Calculated properties

With MACE-MPA-0+D3(BJ) (machine-learned potential), we obtain for ordered YIn0.5Ga0.5Se3 (No. 187) a formation energy from the elements of -1.12 eV per atom. Calculations on InScNAs (No. 156) with SCAN yield an orientationally averaged effective hole mass (harmonic average) of 0.217 m0. With WC, we obtain for ordered SnS0.8Se1.2 (No. 164) (remark: doubtful: it includes the strain energy of another functional's geometry) a formation energy from the elements of -0.36 eV per atom. With DFT-PBEsol, we obtain for NaYbS2 (R-3m) (on the lattice of NaYbSe2) (remark: 4f levels left out) an orientationally averaged effective hole mass (harmonic average) of 0.514 m0. Calculations on ordered WSe0.5Te1.5 (No. 164) with DFT-PBE yield a CBM effective mass of 0.53 m0. With revPBE, we obtain for BaSr2Ti3O9 (No. 65) a formation energy from the elements of -3.11 eV per atom. Calculations on Ag3Cl2Br (No. 187) (using the Na3Cl2Br cell parameters) with MS2 yield a computed E_gap of 1.03 eV. With DFT-PBE, we obtain for Na2PdI6 (No. 139) a softest optical mode frequency at q = 0 (negative if unstable) of -74.33 cm^-1. With EAM (force field), we obtain for Co3Pd5Ni2 (No. 156) a mean atomic volume of 13.2 Å³/atom. With DFT (LDA), we obtain for IrCoNiAl3 (P3m1) a total magnetic moment per atom of 0.00 μ_B/atom. Calculations on an atomically thin sheet of ordered InTe0.5Se0.5 (+2% in-plane biaxial strain) with DFT-PBE yield an E_strained − E_unstrained of 5.037 meV atom⁻¹ and a mean in-plane 2D stress (positive = tensile) of 1.003 N/m. With DFT (LDA), we obtain for Zr2Fe (I4/mcm) (+1.5% uniaxial strain along [100], other dimensions held) a mean density of states in a window of roughly ±0.2 eV centred on EF of 1.043 states/eV per atom. With AM05, we obtain for Cu3N (Pm-3m) (-2.4% uniaxial strain along [001]) a softest optical mode frequency at q = 0 (negative if unstable) of 59.25 cm^-1. With PET-MAD-S 1.6 (machine-learned potential), we obtain for Ta5NbV2C8 (P2/m) a formation energy from the elements of -0.68 eV per atom. Calculations on FePb2TaS6 (No. 225) with DFT-PBE yield a total magnetic moment per atom of 0.43 μ_B/atom. Calculations on TiTaO4 (No. 113) (-0.75% equibiaxial strain in (001)) with AM05 yield a mean atomic volume of 11.1 Å³/atom.